Calculated properties

We ran optB88-vdW//rev-vdW-DF2 on SiBr$_{2}$CH$_{3}$(ads) → SiBrCH$_{3}$(ads) + Br(ads) on hexagonal MoSi$_{2}$(10-11) (Si termination) (remark: not checked against measurements; the surface itself rearranges) and found that its reaction energy with each species adsorbed separately is -0.80 eV.
When CH$_{3}$CH$_{2}$CHCH$_{2}$* → CH$_{3}$CHCHCH$_{2}$* + H* on Ir(100) is calculated with optB88-vdW//rev-vdW-DF2 (remark: not checked against measurements), the reaction energy with each species adsorbed separately is -0.55 eV.